| compound | symmetry | system | theory | mean nearest-neighbour distance [angstrom] | z_max − z_min of the slab's atomic positions [angstrom] | closest atom–atom distance [angstrom] |
|---|---|---|---|---|---|---|
| (11-20) AlAsBSb surface | R3m | 3.9 Å thick film | PBE | 2.172 | 2.600 | 2.035 |